Simulation summary

Formula	Case	Theory	Remark	0 K thermochemical limit for the reaction [eV]
gas-phase dissociative electron attachment e⁻ + B(OMe)3 → B(OMe)2 + OCH3⁻	-	r²SCAN-D4//ωB97X-D3(BJ)	not checked against measurements	4.01
inelastic electron–N2H2 collision yielding the cation NH⁺ and the anion NH⁻ in the gas phase	parent molecule: diazene	B2GP-PLYP-D3(BJ)//ωB97X-D3(BJ)	not checked against measurements; a ground state's spin is unsure	18.32
reaction Nb(SH)5(g) + e⁻ → Nb(SH)4(g) + SH⁺(g) + 2e⁻	-	PBE0-D3(BJ)//ωB97X-D3(BJ)	not checked against measurements	12.35
gas-phase ion-pair formation e⁻ + GeH(vinyl) → Ge(vinyl)⁺ + H⁻ + e⁻	-	PBE0-D3(BJ)//ωB97X-D3(BJ)	not checked against measurements	9.10
the gas-phase dissociative electron attachment e⁻ + AsO2(OH) → AsO2 + OH⁻	-	B2GP-PLYP-D3(BJ)//ωB97X-D3(BJ)	not checked against measurements	1.39
gas-phase dissociative electron attachment e⁻ + TiCl2(NMe2)2 → TiCl(NMe2)2 + Cl⁻	-	PBE0-D3(BJ)//ωB97X-D3(BJ)	not checked against measurements	0.95
gas-phase dissociative electron attachment e⁻ + CoMe(CO)2 → CoMe(CO)⁻ + CO	-	CCSD(T)//ωB97X-D3(BJ)	not checked against measurements	-0.50
electron-impact ion-pair formation from gas-phase Hf(OH) giving Hf⁺ + OH⁻	-	ωB97M-V//ωB97X-D3(BJ)	not checked against measurements; spin-contaminated; an atom's spin-orbit lowering may be too small	10.39
the gas-phase dissociative electron attachment e⁻ + GeMe(SiH3) → Ge(SiH3) + CH3⁻	-	B2GP-PLYP-D3(BJ)//ωB97X-D3(BJ)	not checked against measurements	2.66
gas-phase dissociative electron attachment e⁻ + Si(OH)3(OEt) → Si(OH)3⁻ + OEt	-	r²SCAN-D4//ωB97X-D3(BJ)	not checked against measurements; a structure keeps a stray imaginary mode	3.83
the gas-phase dissociative electron attachment e⁻ + TiFCl3 → TiCl3⁻ + F	-	CCSD(T)//ωB97X-D3(BJ)	not checked against measurements; a large triples correction	3.63
gas-phase dissociative electron attachment e⁻ + Si(OMe)2 → Si(OMe) + OCH3⁻	-	PBE0-D3(BJ)//ωB97X-D3(BJ)	not checked against measurements	3.16
the gas-phase ion-pair formation e⁻ + SiF4(py) → SiF4⁻ + pyridine⁺ + e⁻	py: pyridine	B2GP-PLYP-D3(BJ)//ωB97X-D3(BJ)	not checked against measurements	9.91
gas-phase dissociative electron attachment e⁻ + GaMe2(CH2Ph) → GaMe(CH2Ph)⁻ + CH3	-	ωB97M-V//ωB97X-D3(BJ)	not checked against measurements	1.84
electron-induced loss of a singly charged fluorine cation from gas-phase SOF3 leaving neutral SOF2 and 2 free electrons	-	PBE0-D3(BJ)//ωB97X-D3(BJ)	not checked against measurements	18.52
gas-phase dissociative ionization e⁻ + Ni(NMe2)2 → Ni(NMe2) + NMe2⁺ + 2 e⁻	-	r²SCAN-D4//ωB97X-D3(BJ)	not checked against measurements; a ground state's spin is unsure; the ion is taken intact, though it has a lower isomer	11.53
electron-induced loss of a singly charged fluorine cation from gas-phase SnF2(OH) leaving neutral SnF(OH) and 2 free electrons	-	CCSD(T)//ωB97X-D3(BJ)	not checked against measurements	20.00
the gas-phase dissociative ionization e⁻ + RhH(PF3) → RhH + PF3⁺ + 2 e⁻	-	B2GP-PLYP-D3(BJ)//ωB97X-D3(BJ)	not checked against measurements	13.60
the gas-phase dissociative electron attachment e⁻ + MgFCl → MgCl⁻ + F	-	B2GP-PLYP-D3(BJ)//ωB97X-D3(BJ)	not checked against measurements	4.43
the gas-phase dissociative ionization e⁻ + SiMe2(iBu) → SiMe(iBu)⁺ + CH3 + 2 e⁻	-	ωB97M-V//ωB97X-D3(BJ)	not checked against measurements	9.99
the gas-phase dissociative ionization e⁻ + P(CF3)3 → P(CF3)2 + CF3⁺ + 2 e⁻	-	r²SCAN-D4//ωB97X-D3(BJ)	not checked against measurements	11.84
gas-phase dissociative electron attachment e⁻ + ZnEt(NH2) → ZnEt + NH2⁻	-	PBE0-D3(BJ)//ωB97X-D3(BJ)	not checked against measurements	2.88
gas-phase dissociative electron attachment e⁻ + Ni(MeCp)F → Ni(MeCp)⁻ + F	-	B2GP-PLYP-D3(BJ)//ωB97X-D3(BJ)	not checked against measurements; a ground state's spin is unsure	3.98
loss of F⁻ from ClF2 on gas-phase electron attachment to leave neutral ClF	-	CCSD(T)//ωB97X-D3(BJ)	not checked against measurements	-2.75